We ran r2SCAN+rVV10 with HSE06 band edges on P-4m2 InGaSb2(001) [zincblende (100)] on Fm-3m CaS(100) and found that its valence offset (film less substrate) is 2.24 eV and its conduction offset (film less substrate) is -1.04 eV.